Simulation summary

compound	symmetry	functional	density of states within about 0.2 eV of the Fermi level [states/eV per atom]	spin polarisation near the Fermi level [%]	largest spin moment on one atom [μB]
ZnNd$_2$O$_4$	I4/mmm	DFT (PBEsol)	1.524	99.82	2.820